First-principles data

When the gas-phase reaction Mo(MeCp)(CO)(NO) + SiH3OH → MoH(OSiH3)(MeCp)(CO)(NO) (second reactant: a molecular model of a lone silanol, in its smallest model; surface modeled: silica) is calculated with PBE0-D3(BJ)//ωB97X-D3(BJ) (remark: not checked against measurements), the heat of reaction ΔH at 298 K is -104.5 kJ mol⁻¹. We ran ωB97M-V//ωB97X-D3(BJ) on AlF₃ + HCl → AlClF₂ + HF (gas-phase protonolysis) and found that its heat of reaction ΔH at 298 K is 23.9 kJ mol⁻¹, its reaction Gibbs free energy (T = 100 °C, p = 1 bar) is 20.8 kJ mol⁻¹, its reaction Gibbs free energy (T = 200 °C, p = 1 bar) is 20.0 kJ mol⁻¹, its reaction Gibbs free energy (T = 300 °C, p = 1 bar) is 19.1 kJ mol⁻¹ and its reaction Gibbs free energy (T = 400 °C, p = 1 bar) is 18.1 kJ mol⁻¹. We ran r2SCAN-D4//PBE0-D3(BJ) on the gas-phase reaction P(OiPr)3 → PH(OiPr)2 + Me2CO (remark: not checked against measurements) and found that its heat of reaction at 298 K (ΔH, negative if exothermic) is 121.6 kJ mol⁻¹. We ran ωB97M-V//PBE0-D3(BJ) on the gas-phase reaction SiF3(OiPr) → SiHF3 + Me2CO (remark: not checked against measurements) and found that its heat of reaction at 298 K (ΔH, negative if exothermic) is 164.4 kJ mol⁻¹, its ΔGr at 298 K and 1 bar is 115 kJ mol⁻¹, its ΔGr at 500 K and 1 bar is 80 kJ mol⁻¹ and its ΔGr at 700 K and 1 bar is 46 kJ mol⁻¹. When the gas-phase oxidative addition Ir(MeCp) + H2 → IrH2(MeCp) is calculated with PW6B95-D3(BJ)//ωB97X-D3(BJ) (remark: the same calculation in ωB97M-V missed its lab check on transition metals' reaction enthalpies; strong spin-orbit coupling is left out), the heat of reaction ΔH at 298 K is -257.8 kJ mol⁻¹. We ran ωB97M-V//ωB97X-D3(BJ) on the gas-phase addition reaction of MoO₂Br₂ with N₂H₄ giving MoO(NH₂NH)(OH)Br₂ (remark: not checked against measurements) and found that its heat of reaction ΔH at 298 K is -46.7 kJ mol⁻¹, its reaction Gibbs free energy (T = 100 °C, p = 1 bar) is 18.9 kJ mol⁻¹, its reaction Gibbs free energy (T = 200 °C, p = 1 bar) is 36.3 kJ mol⁻¹, its reaction Gibbs free energy (T = 300 °C, p = 1 bar) is 53.3 kJ mol⁻¹ and its reaction Gibbs free energy (T = 400 °C, p = 1 bar) is 70.0 kJ mol⁻¹. When the gas-phase reaction GeH3(NEtMe) → GeH3(NHMe) + C2H4 is calculated with ωB97M-V//PBE0-D3(BJ) (remark: not checked against measurements), the heat of reaction at 298 K (ΔH, negative if exothermic) is 77.3 kJ mol⁻¹, the ΔGr at 298 K and 1 bar is 29 kJ mol⁻¹, the ΔGr at 500 K and 1 bar is -5 kJ mol⁻¹ and the ΔGr at 700 K and 1 bar is -38 kJ mol⁻¹. We ran ωB97M-V//ωB97X-D3(BJ) on the gas-phase ligand exchange SiCl4 + SiH2Cl2 → SiHCl3 + SiHCl3 (remark: not checked against measurements) and found that its heat of reaction ΔH at 298 K is -6.7 kJ mol⁻¹, its reaction Gibbs free energy (T = 100 °C, p = 1 bar) is -10.5 kJ mol⁻¹, its reaction Gibbs free energy (T = 200 °C, p = 1 bar) is -11.5 kJ mol⁻¹, its reaction Gibbs free energy (T = 300 °C, p = 1 bar) is -12.6 kJ mol⁻¹ and its reaction Gibbs free energy (T = 400 °C, p = 1 bar) is -13.6 kJ mol⁻¹. We ran ωB97M-V//PBE0-D3(BJ) on the gas-phase reaction Si(OMe)4 + HF → SiF(OMe)3 + MeOH (remark: not checked against measurements) and found that its heat of reaction at 298 K (ΔH, negative if exothermic) is -35.7 kJ mol⁻¹, its ΔGr at 298 K and 1 bar is -43 kJ mol⁻¹, its ΔGr at 500 K and 1 bar is -50 kJ mol⁻¹ and its ΔGr at 700 K and 1 bar is -56 kJ mol⁻¹. We ran RPBE//PBE0-D3(BJ) on the gas-phase reaction Al(C2H5)2Cp → Al(C2H5)(CH2)Cp + CH3 (remark: not checked against measurements) and found that its ΔH_rxn at 298 K is 306.6 kJ mol⁻¹. When the metathesis reaction Ga(C₂H₅)₃ + Al(CH₃)₃ → Ga(C₂H₅)₂(CH₃) + Al(C₂H₅)(CH₃)₂ in the gas phase is calculated with ωB97M-V//ωB97X-D3(BJ) (remark: not checked against measurements), the heat of reaction ΔH at 298 K is 2.7 kJ mol⁻¹, the reaction Gibbs free energy (T = 100 °C, p = 1 bar) is -7.8 kJ mol⁻¹, the reaction Gibbs free energy (T = 200 °C, p = 1 bar) is -10.7 kJ mol⁻¹, the reaction Gibbs free energy (T = 300 °C, p = 1 bar) is -13.6 kJ mol⁻¹ and the reaction Gibbs free energy (T = 400 °C, p = 1 bar) is -16.6 kJ mol⁻¹. We ran r2SCAN+rVV10//PBE0-D3(BJ) on the gas-phase reaction CH3N(CH3)CHCH2 → CH3N(CH2)CHCH2 + H (remark: not checked against measurements) and found that its ΔH_rxn at 298 K is 356.6 kJ mol⁻¹. We ran rev-vdW-DF2//PBE0-D3(BJ) on the gas-phase reaction Al(acac)Cl2 → Al(CH3C(O)CHC(CH2)O)Cl + HCl (acac: acetylacetonate) (remark: not checked against measurements) and found that its ΔH_rxn at 298 K is 284.1 kJ mol⁻¹. When the metathesis reaction MoO₂Cl₂ + AlI₃ → MoO₂ClI + AlClI₂ in the gas phase is calculated with PW6B95-D3(BJ)//ωB97X-D3(BJ) (remark: not checked against measurements), the heat of reaction ΔH at 298 K is -11.0 kJ mol⁻¹. We ran ωB97M-V//ωB97X-D3(BJ) on the gas-phase oxidative addition Pt(CH3)2(cod) + CH4 → PtH(CH3)3(cod) (cod: 1,5-cyclooctadiene) (remark: this method missed its lab check on transition metals' reaction enthalpies; the path may end in a higher isomer of the product) and found that its heat of reaction ΔH at 298 K is 130.4 kJ mol⁻¹, its reaction Gibbs free energy (T = 100 °C, p = 1 bar) is 187.5 kJ mol⁻¹, its reaction Gibbs free energy (T = 200 °C, p = 1 bar) is 202.7 kJ mol⁻¹, its reaction Gibbs free energy (T = 300 °C, p = 1 bar) is 217.7 kJ mol⁻¹ and its reaction Gibbs free energy (T = 400 °C, p = 1 bar) is 232.5 kJ mol⁻¹. We ran CCSD(T)//ωB97X-D3(BJ) on the gas-phase reaction HN(CH3)2 + cyclo[OSiH2OSiH2] → CH3N(CH3)SiH2OSiH2OH (second reactant: a molecular model of a siloxane ring of two Si; surface modeled: silica) (remark: not checked against measurements) and found that its heat of reaction ΔH at 298 K is -90.3 kJ mol⁻¹.